DFT results

With DFT-LDA, we obtain for phosphorus incorporated on the copper sublattice (P_Cu) in Ca2CuO3 (dicalcium cuprate) in Immm, no. 71 (site fraction 1/5) a D(E) averaged from about 0.4 eV below to about 0.4 eV above EF of 0.126 states/eV per atom.

Calculations on Ir4Re in I4/m, no. 87 with r²SCAN+SOC yield a D(E) averaged from about 0.4 eV below to about 0.4 eV above EF of 0.835 states/eV per atom.

With PET-OMat-S (machine-learned potential), we obtain for a neutral hafnium-site vacancy (V_Hf) in GaRh2Hf in P4/mmm, no. 123 (32-atom supercell, referenced to the pure elements) an E_f of 1.86 eV.

Calculations on a free-standing 2D crystal of ordered HfS1.5Se0.5 in Pm, no. 6 (2-layer stack) with MGGAC (remark: doubtful) yield an E_vac − E_VBM of 6.76 eV.

Calculations on a neutral sulfur-site vacancy (V_S) (site 2 of 5) in Pb7S5SeTe in Cm, no. 8 (42-atom supercell, referenced to the pure elements) with r2SCAN meta-GGA yield an E_f of 2.42 eV.

With HSE06+D3(BJ), we obtain for a neutral carbon-site vacancy (V_C) in C2BiO3 in C2/m, no. 12 (36-atom supercell, referenced to the pure elements) (remark: doubtful: it includes the strain energy of another functional's geometry) an E_f of 0.63 eV.

Calculations on the (010) surface of MgZn4O5 in Immm (8.5 Å film) with HSE06 hybrid DFT yield an E_vac − E_VBM of 5.84 eV.

With r2SCAN meta-GGA, we obtain for PdLa3(100) in Pnma, no. 62 (d_slab = 7.2 Å) a D(E) averaged from about 0.2 eV below to about 0.2 eV above EF of 1.226 states/eV per atom.